Mg<sub>4</sub>N<sub>2</sub>S (No. 63) by r2SCAN shifted to the HSE06 gap -> calculated absorption threshold measured from the band-gap energy 0.19 eV, direct absorption onset at α = 10 μm⁻¹ 3.31 eV, α<sub>dir</sub>(589 nm) 0.00 per μm, η<sub>max</sub> of an ideal 0.5 μm thick solar cell (direct transitions only) 8.8 %
Li2Ba4Cd3As6 (Cmcm) by r2SCAN+rVV10 shifted to the HSE06 gap -> calculated absorption threshold measured from the band-gap energy 0.28 eV, direct absorption onset at α = 10 μm⁻¹ 1.84 eV, α<sub>dir</sub>(589 nm) 15 per μm, η<sub>max</sub> of an ideal 0.5 μm thick solar cell (direct transitions only) 24.7 %
FrCeAuS3 (Cmcm) by r2SCAN+rVV10 shifted to the HSE06 gap -> calculated absorption threshold measured from the band-gap energy 0.23 eV, direct absorption onset at α = 10 μm⁻¹ 2.12 eV, α<sub>dir</sub>(589 nm) 8.8 per μm, η<sub>max</sub> of an ideal 0.5 μm thick solar cell (direct transitions only) 20.7 %
Tl<sub>3</sub>Tm<sub>2</sub>SbS<sub>6</sub> (No. 12) by r2SCAN+rVV10 shifted to the HSE06 gap (remark: 4f levels left out) -> calculated absorption threshold measured from the band-gap energy 0.41 eV, direct absorption onset at α = 10 μm⁻¹ 2.29 eV, α<sub>dir</sub>(589 nm) 7.2 per μm, η<sub>max</sub> of an ideal 0.5 μm thick solar cell (direct transitions only) 19.6 %
PaOTeI (No. 160) by r2SCAN+rVV10 shifted to the HSE06 gap -> calculated absorption threshold measured from the band-gap energy 0.10 eV, direct absorption onset at α = 10 μm⁻¹ 1.26 eV, α<sub>dir</sub>(589 nm) 35 per μm, η<sub>max</sub> of an ideal 0.5 μm thick solar cell (direct transitions only) 23.7 %
CZTS (No. 112) by r2SCAN shifted to the HSE06 gap -> calculated absorption threshold measured from the band-gap energy 0.05 eV, direct absorption onset at α = 10 μm⁻¹ 2.19 eV, α<sub>dir</sub>(589 nm) 8.7 per μm, η<sub>max</sub> of an ideal 0.5 μm thick solar cell (direct transitions only) 31.7 %
TbBi2O4Cl (P4/mmm) by r2SCAN shifted to the HSE06 gap (remark: 4f levels left out) -> calculated absorption threshold measured from the band-gap energy 0.53 eV, direct absorption onset at α = 10 μm⁻¹ 4.62 eV, α<sub>dir</sub>(589 nm) 0.00 per μm, η<sub>max</sub> of an ideal 0.5 μm thick solar cell (direct transitions only) 4.6 %
CsRb<sub>5</sub>Bi<sub>2</sub> (No. 156) by r2SCAN+rVV10 shifted to the HSE06 gap -> calculated absorption threshold measured from the band-gap energy 0.27 eV, direct absorption onset at α = 10 μm⁻¹ 1.64 eV, α<sub>dir</sub>(589 nm) 24 per μm, η<sub>max</sub> of an ideal 0.5 μm thick solar cell (direct transitions only) 4.8 %
Cr<sub>2</sub>Ti<sub>3</sub>Sn(PO<sub>4</sub>)<sub>6</sub> (No. 1) by r2SCAN+U shifted to the HSE06 gap -> calculated absorption threshold measured from the band-gap energy 0.03 eV, direct absorption onset at α = 10 μm⁻¹ 1.59 eV, α<sub>dir</sub>(589 nm) 0.29 per μm, η<sub>max</sub> of an ideal 0.5 μm thick solar cell (direct transitions only) 13.9 %
RbICl<sub>6</sub> (No. 15) by r2SCAN shifted to the HSE06 gap+SOC -> calculated absorption threshold measured from the band-gap energy 0.14 eV, direct absorption onset at α = 10 μm⁻¹ 2.78 eV, α<sub>dir</sub>(589 nm) 0.00 per μm, η<sub>max</sub> of an ideal 0.5 μm thick solar cell (direct transitions only) 7.8 %
Na2PmHoSe4 (P2/m) by r2SCAN+rVV10 shifted to the HSE06 gap (remark: 4f levels left out) -> calculated absorption threshold measured from the band-gap energy 0.81 eV, direct absorption onset at α = 10 μm⁻¹ 3.48 eV, α<sub>dir</sub>(589 nm) 0.00 per μm, η<sub>max</sub> of an ideal 0.5 μm thick solar cell (direct transitions only) 2.7 %
Cd<sub>2</sub>TcBr<sub>8</sub> (No. 12) by r2SCAN+rVV10 shifted to the HSE06 gap -> calculated absorption threshold measured from the band-gap energy 0.09 eV, direct absorption onset at α = 10 μm⁻¹ 2.74 eV, α<sub>dir</sub>(589 nm) 0.00 per μm, η<sub>max</sub> of an ideal 0.5 μm thick solar cell (direct transitions only) 12.0 %
VN3S2Cl2 (P-1) by r2SCAN+rVV10 shifted to the HSE06 gap -> calculated absorption threshold measured from the band-gap energy 0.07 eV, direct absorption onset at α = 10 μm⁻¹ 3.18 eV, α<sub>dir</sub>(589 nm) 9.4 per μm, η<sub>max</sub> of an ideal 0.5 μm thick solar cell (direct transitions only) 25.2 %
Cs<sub>3</sub>LaBi<sub>2</sub>Se<sub>6</sub> (No. 12) by r2SCAN+rVV10 shifted to the HSE06 gap -> calculated absorption threshold measured from the band-gap energy 0.35 eV, direct absorption onset at α = 10 μm⁻¹ 3.03 eV, α<sub>dir</sub>(589 nm) 0.00 per μm, η<sub>max</sub> of an ideal 0.5 μm thick solar cell (direct transitions only) 5.5 %
LaCeBeN<sub>3</sub> (No. 11) by r2SCAN shifted to the HSE06 gap -> calculated absorption threshold measured from the band-gap energy 0.42 eV, direct absorption onset at α = 10 μm⁻¹ 2.30 eV, α<sub>dir</sub>(589 nm) 3.2 per μm, η<sub>max</sub> of an ideal 0.5 μm thick solar cell (direct transitions only) 20.4 %
Cs<sub>3</sub>Ca<sub>2</sub>PuCl<sub>9</sub> (No. 164) by r2SCAN+rVV10 shifted to the HSE06 gap -> calculated absorption threshold measured from the band-gap energy 0.06 eV, direct absorption onset at α = 10 μm⁻¹ 7.50 eV, α<sub>dir</sub>(589 nm) 4.6 per μm, η<sub>max</sub> of an ideal 0.5 μm thick solar cell (direct transitions only) 26.2 %